Ba2GeSe4 (space group P2_1/m, no. 11) by PET-OMAD-S (machine-learned potential) → enthalpy of formation -1.35 eV per atom
Cu2In2TeS3 (space group C2) by PET-OMAD-S (machine-learned potential) → enthalpy of formation -0.41 eV per atom
Hg3ZnSTe3 (space group R3m, no. 160) by DFT-HSE06 → calculated minimum direct energy gap 0.493 eV
Ag5AlF8 (space group C2/m) by DFT-r2SCAN → enthalpy of formation -1.90 eV per atom
Nb3Ru (space group Fm-3m, no. 225) by AM05 → minimum optical phonon frequency ω_min at the Γ point (imaginary modes negative) 196.3 1/cm
CsScBiH (space group P3m1) by DFT-PBEsol → GH 6.91 GPa, Young's modulus E in the Hill approximation 18.48 GPa, C11 36.10 GPa, C12 22.87 GPa, C13 12.15 GPa
AlSe (aluminum monoselenide) (space group Fm-3m, no. 225) by r²SCAN+SOC → average DOS within approximately ±0.4 eV of the Fermi level 0.396 states/eV per atom
Ta2V2AlSn (space group C2/m, no. 12) by DFT-HSE06 → average DOS within approximately ±0.4 eV of the Fermi level 0.505 states/eV per atom, highest Gamma-point phonon wavenumber of the calculated cell 491.6 1/cm, ΔE_mix vs. Imma TaVSn and Imma TaVAl -19.80 meV per atom
hexagonal InGaO3 (space group P6_3/mmc, no. 194), +1.5% [0001]/[11-20] shear strain by HSE12 → calculated minimum direct energy gap 4.033 eV; vs observed: unstrained InGaO3 (β-Ga2O3 type, C2/m): band gap = 3.3 eV (approximate)
Mg2Cd3ZnO6 (space group C2, no. 5) by MACE-MPA-0 (machine-learned potential) → volume per atom 17.8 Å³ per atom
YHBrI (space group R3m, no. 160) by rVV10 → B0 30 GPa
CuBiO2 (space group C2/m, no. 12) by DFT-PBEsol → volume per atom 16.8 Å³ per atom